DFT results

MACE-MPA-0 (machine-learned potential) run on Mn6WCr (Amm2) finished: V/N = 12.0 Å³/atom
r²SCAN run on YCuZn (P-62m) finished: V/N = 18.5 Å³/atom
PET-OMat-S (machine-learned potential) run on MgScS2 (R-3m) finished: V/N = 17.8 Å³/atom
PET-OMat-S+D3(BJ) (machine-learned potential) run on Mg4HgSeTe4 (I-4) finished: V/N = 31.8 Å³/atom